Simulation summary

According to r2SCAN meta-GGA, a hexagonal AlFe3Sc2(10-10) slab (space group P63/mmc, #194) (8.6 Å film) has a magnetic moment of 0.98 μ_B/atom.